Simulation summary

[r2SCAN] H_i in low-density a-InGaZnO4 (ρ = 4.75 g/cm³), 168-atom cell, configuration 8 (remark: a learned potential made the glass; the activation energy is too high, to judge by measurements): long-range migration barrier from the deepest site (charge +1) = 1.76 eV